{"compound": "the reaction OSiO* → SiO* + O* on Ir(211)", "method": "rev-vdW-DF2", "d_TS(O-Si), breaking bond [Å]": 2.49, "imaginary frequency of the transition state (magnitude, rigid slab) [cm⁻¹]": 179, "net atomic Bader charges summed over the adsorbate in the transition state [e]": -0.16, "ΔE_ZPE‡ for the forward reaction [eV]": -0.04}
{"compound": "the gas-phase reaction B(OiPr)3 + H2S → B(OiPr)2(SH) + iPrOH", "method": "transition-state theory on r2SCAN-D4//PBE0-D3(BJ)", "remark": "not checked against measurements; the barrier from the reactants' complex may be much higher", "log10 of the reaction frequency per molecule (s⁻¹) in 100 Pa of co-reactant at 200 °C": -9.0, "log10 of the reaction frequency per molecule (s⁻¹) in 100 Pa of co-reactant at 300 °C": -7.1, "log10 of the reaction frequency per molecule (s⁻¹) in 100 Pa of co-reactant at 400 °C": -5.7}
{"compound": "Si DB (back bonds: 2 Si, 1 O) + F near the Al₂O₃/Si(001) interface", "system": "0.6 Å deep in Si, interface 1, top Al₂O₃/Si(001) interface", "method": "HISS", "remark": "one site in one model; the site was built around H, so may be tight; a lower structure may be missing; not checked against measurements", "energy of the passivation reaction with respect to free F₂ molecules, for a Fermi level at the center of the Si bandgap (negative values exothermic) [eV]": -5.25, "energy of passivation by HF with elimination of 1/2 H₂ (E_F midway between the Si VBM and CBM, negative if exothermic) [eV]": -2.21}
{"compound": "one CH4 molecule on free-standing monolayer h-BN with a triangular nine-atom hole (six B and three N) whose 9 rim atoms each carry one H", "system": "at the transition state for passing through", "method": "r2SCAN+rVV10", "pore expansion (mean in-plane displacement of the nearest atoms away from the guest) [Å]": 0.07, "maximal single-atom displacement in the host sheet [Å]": 0.28, "energy penalty for distortion of the host sheet [eV]": 0.06, "net spin moment [μ_B]": 0.00}
{"compound": "gas-phase protolysis Ir(C2H4)2Cp + CH3OH → Ir(C2H4)2(CH3O) + CpH", "method": "transition-state theory with Eckart tunneling on ωB97M-V//ωB97X-D3(BJ)", "remark": "this method missed its lab check on rates", "log10 rate constant (cm3 molecule-1 s-1, 100 °C, high-P limit)": -36.3, "log10 rate constant (cm3 molecule-1 s-1, 200 °C, high-P limit)": -30.5, "log10 rate constant (cm3 molecule-1 s-1, 300 °C, high-P limit)": -27.3, "log10 rate constant (cm3 molecule-1 s-1, 400 °C, high-P limit)": -25.4}
{"compound": "P-doped silica glass (PSG, atomic P/Si = 1/8, Si₃₂P₄O₇₄ supercell)", "system": "reaction Si-O + HF → Si-F + H-O of one molecule with one Si-O bond, breaking one 1.63 Å bond, chosen for its low saddle-point energy, between an attacked Si with 4 O ligands and a leaving O linking 2 Si at an angle of 127°", "method": "r2SCAN on r2SCAN+rVV10 geometries", "remark": "not checked against measurements; the glass is a bond-switching model", "initial-state energy (molecule next to the bond) referenced to the free gas and the bare glass [eV]": -0.34}
{"compound": "non-crystalline In–Ga–Zn oxide with [In]:[Ga]:[Zn] = 3:1:1", "system": "O atom (bonded to 4 In at 2.05 to 2.32 Å), melt-quench model no. 1, without defects", "method": "HSE06 on r2SCAN geometries", "remark": "such values missed their lab check; a learned potential made the glass", "¹⁷O quadrupole coupling constant (C_Q) [MHz]": 1.26}
{"compound": "the gas-phase dissociative electron attachment e⁻ + LaMe → La⁻ + CH3", "method": "PBE0-D3(BJ)//ωB97X-D3(BJ)", "remark": "not checked against measurements; an atom's spin-orbit lowering may be too small", "0 K thermochemical threshold energy [eV]": 2.21}
{"compound": "gas-phase reaction ZnMe(SiCl3) → ZnMe + SiCl3", "method": "PBE0-D3(BJ)", "reactant Zn-Si distance to the leaving group [Å]": 2.352, "overall Wiberg-Mayer bond order between the leaving ligand and the rest of the complex": 0.51, "compliance-based force constant of the bond that breaks [N/m]": 136, "net charge on the dissociating ligand in the undissociated reactant from Bader analysis [e]": -0.29, "unrelaxed electronic dissociation energy [kJ/mol]": 300}
{"compound": "vitreous Si₂N₂O", "system": "one He atom, static geometry at the minimum-energy site of one simulation cell, centre 2.76 Å from the closest atom of the guest-free glass, closest contact He···N = 2.78 Å", "method": "r2SCAN+rVV10", "remark": "a learned potential made the glass", "atoms-in-molecules (AIM) charge on helium [e]": -0.02, "max. glass-atom displacement [Å]": 0.03, "energy cost of deforming the glass [eV]": 0.00}
{"compound": "TiN(111) terminated by a full O overlayer where the next N plane would sit, with one H per three O", "system": "reaction O-H* + HfCp2Cl2 → O-Hf(C5H5)Cl2* + CpH (HfCp2Cl2 = dichlorobis(cyclopentadienyl)hafnium), 0.93 nm² surface unit cell, gas-phase pressure of 10 Pa", "method": "transition-state theory on optB88-vdW//r2SCAN+rVV10", "remark": "r2SCAN+rVV10 missed its lab check on sticking probabilities; a structure isn't fully relaxed; the path was followed in a higher electronic state; with estimated vibrations", "lg(r_net / s⁻¹) per site, competing pathways excluded, T = 150 °C": -7.7, "lg(r_net / s⁻¹) per site, competing pathways excluded, T = 250 °C": -6.7, "lg(r_net / s⁻¹) per site, competing pathways excluded, T = 350 °C": -6.1, "lg(r_net / s⁻¹) per site, competing pathways excluded, T = 450 °C": -5.6}
{"compound": "gaseous WF5(NiPr2)", "method": "PBE0-D3(BJ)", "electric dipole moment [D]": 6.11, "HOMO level [eV]": -8.03, "theoretical ΔE_HOMO-LUMO [eV]": 4.45, "ZPVE [kJ/mol]": 546.5, "S⦵(298 K) [J/(mol K)]": 541, "harmonic wavenumber of the most intense infrared absorption [cm⁻¹]": 674}
{"compound": "an intermediate of the gas-phase reaction Ru(C2H5)Cp(CO)2 + cyclo[CH2SiH2CH2SiH2] → Ru(CH2SiH2CH2SiH2CH2CH3)Cp(CO)2", "system": "singlet, whose only reacting bonds are the old Ru-C and the new Ru-C; second reactant: a molecular model of a carbosilane ring of two Si; surface modeled: a low-k organosilicate", "method": "ωB97M-V//ωB97X-D3(BJ)", "remark": "not checked against measurements", "enthalpy change from the free reactants at 298 K [kJ/mol]": 167.4}
{"compound": "interstitial O at the coincidence interface of tetragonal WSi2(110) with N-terminated TiN(111)", "system": "one solute atom per 0.71 nm², matched at 4:9 surface cells, rotated by 0.2°, TiN strained by 1.2% and 0.4%", "method": "r²SCAN", "remark": "not checked against measurements; an idealized interface, with no sites tried inside the TiN", "free-surface segregation energy from an interstitial site in bulk WSi₂ (negative if bound), solute on the WSi₂ fracture surface [eV]": -5.95}
{"compound": "missing O atom with 2 H atoms added, near the boundary of amorphous Al₂O₃ on amorphous SiO₂", "system": "0.6 Å deep in a-Al₂O₃, measured from interface 1", "method": "HSE06", "remark": "one site in one model; a lower structure may be missing; the passivant doesn't stay bonded at the defect; includes a wider rearrangement of the stack; an unsure charge correction; its depth differs with its charge; not checked against measurements", "binding energy (positive if bound) relative to 2 separate atoms of interstitial H 3.6 Å into the amorphous SiO₂, Fermi level at the VBM of amorphous Al₂O₃ [eV]": -0.39}
{"compound": "polar orthorhombic (Pca21) HfO₂ with Si on 6.25% of the cation sites", "system": "+2% biaxial strain relative to the polar phase's (111) plane, lowest-energy orientation for this phase, one Hf₃₀Si₂O₆₄ SQS cell", "method": "HSE06 on r2SCAN+rVV10 geometries", "remark": "not checked against measurements; the best-oriented polar phase is strongly distorted", "theoretical E_g (counting any defect levels) [eV]": 6.03}
{"compound": "the reaction CCO* → C2* + O* on Cu(111)", "method": "rev-vdW-DF2", "remark": "not checked against measurements", "reaction energy at infinite separation of the adsorbed species [eV]": 1.55}
{"compound": "2H-WSe2", "space_group": "P63/mmc", "system": "Rh on W's site", "method": "DD-RSH-CAM", "nearest-neighbour Rh–Se distance, charge state -2 [Å]": 2.39, "Rh displacement from the ideal lattice site, charge state -2 [Å]": 0.66}
{"compound": "SiBr₂N(CH₃)₂/t-WSi₂(112) (Si-terminated)", "method": "rev-vdW-DF2", "q_Bader(ads) [e]": -0.50, "ΔΦ upon adsorption (1 adsorbate per 1.24 nm²) [eV]": -0.50, "largest harmonic frequency of the adsorbed species [cm⁻¹]": 3049}
{"compound": "amorphous InGaZnO4 of low density (5.24 g/cm³)", "system": "O atom (bonded to 1 In and 2 Ga at 1.81 to 2.20 Å), defect-free, quenched sample 3", "method": "HSE06 on r2SCAN geometries", "remark": "such values missed their lab check; a learned potential made the glass; the sign means little, as η is near 1", "¹⁷O quadrupole coupling constant (C_Q) [MHz]": 4.98}
{"compound": "SiO₂ (amorphous, low density)", "system": "one H2O molecule, diffusion bottleneck of a single cell, in an Si7O7 ring, centered 2.38 Å from the closest atom of the guest-free glass, closest contact d(H–O) = 1.89 Å", "method": "transition-state theory on r2SCAN+rVV10", "remark": "not checked against measurements; the glass is a bond-switching model; one of the path's saddles is unconfirmed, so the barrier may be too low; a lower path may be missing; uncertain by an order of magnitude or more; a real film may be far more permeable", "log10 of that cell's dilute-gas permeability in mol/(m s Pa) at 200 °C": -15.0, "log10 of that cell's dilute-gas permeability in mol/(m s Pa) at 400 °C": -15.0, "log10 of that cell's dilute-gas permeability in mol/(m s Pa) at 900 °C": -14.8}
{"compound": "Si₂H₆/C54-TiSi₂(131) (Si/Ti-terminated, axis convention a < b < c)", "method": "detailed balance with unit sticking on optB88-vdW//rev-vdW-DF2", "remark": "the same calculation in rev-vdW-DF2 missed its lab check on binding energies", "log10(k_d/s⁻¹) for desorption at 200 °C": 0.0, "log10(k_d/s⁻¹) for desorption at 300 °C": 2.9, "log10(k_d/s⁻¹) for desorption at 400 °C": 4.9}
{"compound": "gas-phase bond fission of CHFClI yielding CHFI + Cl", "method": "ωB97M-V//ωB97X-D3(BJ)", "remark": "not checked against measurements", "bond dissociation energy at 0 K [eV]": 3.45}
{"compound": "Zn(C2H5)(dmap) adsorbed on Ni(111)", "system": "dmap: 1-dimethylamino-2-propoxide", "method": "rev-vdW-DF2", "shortest interfacial Zn–Ni bond, adsorbate Zn to surface Ni [Å]": 2.45, "shortest interfacial O–Ni bond, adsorbate O to surface Ni [Å]": 1.96, "d(Zn–C) in the adsorbate [Å]": 2.02, "longest C-C bond length in the adsorbate [Å]": 1.53, "d(C–O) in the adsorbate [Å]": 1.45, "d(Zn–N) in the adsorbate [Å]": 2.25}
{"compound": "SiH3 adsorbed on Ni/Si-terminated NiSi(111) precovered with 1.9 acac per nm²", "system": "1.54 nm² cell, acac: acetylacetonate", "method": "rev-vdW-DF2", "minimum Si-Si bond length between adsorbate and surface [Å]": 2.37, "d(Si–H) in the adsorbate [Å]": 1.50}
{"compound": "isolated C⁰–As⁰ atom pair", "system": "stationary As atom bombarded by C at the stated lab energy, classical treatment, repulsive wall only, lowest state found", "method": "scalar-relativistic r2SCAN", "remark": "not checked against measurements", "nuclear stopping cross-section S_n(E) at E = 116 eV [eV Å²]": 62.8, "nuclear stopping cross-section S_n(E) at E = 348 eV [eV Å²]": 103, "nuclear stopping cross-section S_n(E) at E = 1160 eV [eV Å²]": 159, "nuclear stopping cross-section S_n(E) at E = 3481 eV [eV Å²]": 200}
{"compound": "gas-phase oxidative addition RhCp(CO) + CH4 → RhH(CH3)Cp(CO)", "method": "ωB97M-V//ωB97X-D3(BJ)", "Eckart tunnelling factor κ at 100 °C for the highest TS": 1, "Eckart tunnelling factor κ at 200 °C for the highest TS": 1, "Eckart tunnelling factor κ at 300 °C for the highest TS": 1, "Eckart tunnelling factor κ at 400 °C for the highest TS": 1}
{"compound": "O vacancy filled by one H in amorphous In-Ga-Zn oxide, In:Ga:Zn atomic ratio 1:3:2", "system": "H bound to In/Zn at 1.80/2.13 Å, q = 0, no O closer to H than the one at 2.49 Å", "method": "r²SCAN", "remark": "a learned potential made the glass", "Bader net charge on hydrogen [e]": -0.44}
{"compound": "amorphous In2O3", "system": "O atom (bonded to 3 In at 2.04 to 2.11 Å), defect-free, quenched sample 2", "method": "LAK on r2SCAN geometries", "remark": "such values missed their lab check; a learned potential made the glass; the sign means little, as η is near 1", "¹⁷O quadrupole coupling constant (C_Q) [MHz]": -3.31}
{"compound": "wurtzite GaN", "system": "Ru interstitial, charge +2, atom: Ru with 6 N at 2.21 to 2.25 Å and 6 Ga at 2.30 to 2.73 Å, part of the defect", "method": "PBEsol ΔSCF on r2SCAN geometries", "remark": "such values missed their lab check, which had only other elements", "ΔE_B(Ru 3d) relative to Ru_Ga (q = +1) [eV]": -0.59}
{"compound": "interstitial C at an asymmetric Σ33 GB in bcc Mo, 33.6° (-2 -13 5)/(-3 -3 2)", "system": "site no. 56 of 76 in order of increasing energy from a machine-learning potential, 0.72 solutes per nm²", "method": "PBEsol + Landauer transport", "remark": "the same calculation in r2SCAN missed its lab check on pure metals' clean boundaries", "excess specific resistance relative to the clean boundary [fΩ m²]": 0.031, "specific resistance (resistance × area) [fΩ m²]": 0.844, "average electron reflection coefficient, incident from the (-2 -13 5) grain [%]": 51.8, "average electron reflection coefficient, incident from the (-3 -3 2) grain [%]": 51.0, "Landauer conductance divided by cross-sectional area [×10¹⁵ S/m²]": 0.6093}
{"compound": "amorphous Al2O3 between Mo(110) electrodes", "system": "Mo atom (bonded to 3 Al at 2.63 to 3.09 Å and 10 Mo at 2.68 to 3.23 Å; in the electrode's outer plane) in a stack", "method": "r²SCAN", "remark": "one small model of the interface; the stack has a lower, rebuilt form", "ground-state Bader charge of Mo [e]": -0.59}